{"formula": "zinc-blende GaAs", "sg": "F-43m", "case": "diffusion of the Sn(Ga)-v(Ga) complex, charge state -2", "xc": "r2SCAN meta-GGA", "E_mig for 3D diffusion [eV]": 2.17, "energy of the highest-lying transition state in which the impurity atom moves [eV]": 1.91}
{"formula": "zinc-blende AlAs", "sg": "F-43m", "case": "Cu(i) migration, charge state +1", "xc": "r2SCAN meta-GGA", "E_mig for 3D diffusion [eV]": 0.37}